Computed values

## Ba4Zr3PbO12 in Im-3m, +0.8% uniaxial strain along [111]
SevenNet-l3i5 (machine-learned potential) results
remark: without LO-TO splitting
top zone-centre optical mode: 731 cm-1

## MgCu2SiSTe3 in Cm
MACE-MPA-0 (machine-learned potential) results
remark: without LO-TO splitting
top zone-centre optical mode: 381 cm-1

## cobalt sulfarsenide (CoAsS) in #31, sheared by +3.6% between the [010] and [001] axes
CHGNet 0.3.0 (machine-learned potential) results
remark: without LO-TO splitting
top zone-centre optical mode: 247 cm-1

## cubic MoRhZr₂ in Fm3̄m, No. 225
DFT-HSE06 results
remark: without LO-TO splitting
top zone-centre optical mode: 212 cm-1

## ZnCo<sub>2</sub>ScGe<sub>2</sub> in #164
MACE-MPA-0 (machine-learned potential) results
remark: without LO-TO splitting
top zone-centre optical mode: 230 cm-1

## K<sub>4</sub>H<sub>2</sub>ClBr in #10, pressure: 6 GPa
DFT-PBEsol results
remark: without LO-TO splitting
top zone-centre optical mode: 829 cm-1

## Ca<sub>3</sub>GeF<sub>2</sub> in #63
DFT-HSE06 results
remark: without LO-TO splitting
top zone-centre optical mode: 441 cm-1

## HfCu3S4 in P-43m
DFT-PBEsol results
remark: without LO-TO splitting
top zone-centre optical mode: 385 cm-1

## ordered Ta<sub>0.5</sub>Nb<sub>0.5</sub>CuSi<sub>2</sub> in #99
DFT-PBEsol results
remark: without LO-TO splitting
top zone-centre optical mode: 384 cm-1

## Al<sub>3</sub>NPAs in #44
DFT-r2SCAN results
remark: without LO-TO splitting
top zone-centre optical mode: 535 cm-1

## AuAgSe<sub>2</sub> in #12, in the unit cell of AgAuS<sub>2</sub>
DFT-PBEsol results
remark: without LO-TO splitting
top zone-centre optical mode: 233 cm-1

## AlZnRhIr in #216, biaxially strained by -2.4% in the (110) plane, cell otherwise fixed
SevenNet-l3i5 (machine-learned potential) results
remark: without LO-TO splitting
top zone-centre optical mode: 319 cm-1